otherwise hydrogen-covered silicon (110) face, band of the bend of SiH bonded to Ge and two Si (mixed with the bend of SiH bonded to three Si; 2 modes per cell) at the reacting site after the step Cl* + H* → HCl(g) (at two bonded surface atoms (Si-Cl and Ge-H)), simulation cell of 1.3 nm² by r2SCAN+rVV10 (remark: the product may have lower forms) → lower end of the band's harmonic frequency range 613 1/cm, highest harmonic frequency in the band 638 1/cm
amorphous SiO₂ with a surface OH density of 4.1 nm⁻², band of the Si-O stretch of OH bonded to Si (mixed with the motion of the slab's own bonds; 4 modes per cell) at the reacting site before the step O-H* + SiMe3(NMe2) → O-SiMe2(NMe2)* + CH4, simulation cell of 1.5 nm² by r2SCAN+rVV10 (remark: such values missed their lab check in r2SCAN+rVV10; one small patch, and a learned potential made the glass) → lower end of the band's harmonic frequency range 917 1/cm, highest harmonic frequency in the band 998 1/cm, harmonic vibrational wavenumber for light polarised along the surface normal 992 1/cm, harmonic frequency for in-plane polarization 952 1/cm
β-Si₃N₄(0001) with 6.0 NH₂/nm² and 6.0 NH/nm², band of the C-H stretch of CH3 bonded to N (mixed with the antisymmetric C-H stretch of CH3 bonded to N; the 2nd highest in wavenumber of 3 such; 3 modes per cell) at the reacting site after the step N-H* + Hf(NMe2)4 → N-Hf(NMe2)3* + HNMe2, simulation cell of 1.5 nm² by r2SCAN+rVV10 (remark: such values missed their lab check in r2SCAN+rVV10; the product may have lower forms) → lower end of the band's harmonic frequency range 2945 1/cm, highest harmonic frequency in the band 2955 1/cm
GaN(0001) with 0.75 ML OH and 0.25 ML H₂O on the top-layer Ga atoms, band of the O-H stretch of weakly hydrogen-bonded OH bonded to Ga (5 modes per cell), simulation cell of 1.0 nm² by r2SCAN+rVV10 (remark: the slab has an unscreened polarization field) → lower end of the band's harmonic frequency range 3648 1/cm, highest harmonic frequency in the band 3689 1/cm, harmonic vibrational wavenumber for light polarised along the surface normal 3676 1/cm, harmonic frequency for in-plane polarization 3668 1/cm
Ge(100)-2×1 saturated with one OH and one H per dimer (OH groups aligned on one side of the row), band of the umbrella of CH3 bonded to Si (3 modes per cell) at the reacting site after the step O-H* + SiMe3(NMe2) → O-SiMe3* + HNMe2, simulation cell of 1.3 nm² by r2SCAN+rVV10 (remark: the product may have lower forms) → lower end of the band's harmonic frequency range 1262 1/cm, highest harmonic frequency in the band 1269 1/cm
OH-covered monoclinic ZrO₂(1̄11) (2.3 terminal OH nm⁻², 2.3 bridging OH nm⁻², 2.3 H₂O nm⁻²), band of the bend of OH bonded to Zr (3 modes per cell), simulation cell of 1.3 nm² by r2SCAN+rVV10 (remark: such values missed their lab check in r2SCAN+rVV10) → lower end of the band's harmonic frequency range 680 1/cm, highest harmonic frequency in the band 688 1/cm
AlN(10-10), with one NH2 on each top Al and one H on each top N, band of the rock of CH3 bonded to N (the highest in wavenumber of 3 such; 3 modes per cell) at the reacting site after the step N-H* + Hf(NMe2)4 → N-Hf(NMe2)3* + HNMe2, 0.9 nm² cell by r2SCAN+rVV10 (remark: noisy force constants; the product may have lower forms) → lower end of the band's harmonic frequency range 1246 1/cm, highest harmonic frequency in the band 1275 1/cm, harmonic vibrational wavenumber for light polarised along the surface normal 1264 1/cm, harmonic frequency for in-plane polarization 1259 1/cm
hydroxylated m-HfO₂(001) with 7.6 bridging OH/nm², band of the Hf-Cl stretch of Cl bonded to Hf (2 modes per cell) at the reacting site after the step O-H* + HfCl4 → O-HfCl3* + HCl, simulation cell of 1.1 nm² by r2SCAN+rVV10 (remark: such values missed their lab check in r2SCAN+rVV10; the product may have lower forms) → lower end of the band's harmonic frequency range 318 1/cm, highest harmonic frequency in the band 338 1/cm, harmonic vibrational wavenumber for light polarised along the surface normal 334 1/cm, harmonic frequency for in-plane polarization 328 1/cm
hydroxylated (0001) surface of α-Al₂O₃ at a bridging OH coverage of 15.3 nm⁻², band of the O-H stretch of hydrogen-bonded OH bonded to two Al (the 2nd highest in wavenumber of 4 such; 3 modes per cell) at the reacting site before the step O-H* + O-MoF5* → (O)2MoF4* + HF (earlier: MoF6 binds at O-H and loses F as HF), simulation cell of 1.4 nm² by r2SCAN+rVV10 (remark: such values missed their lab check in r2SCAN+rVV10) → lower end of the band's harmonic frequency range 3759 1/cm, highest harmonic frequency in the band 3782 1/cm, harmonic vibrational wavenumber for light polarised along the surface normal 3772 1/cm, harmonic frequency for in-plane polarization 3767 1/cm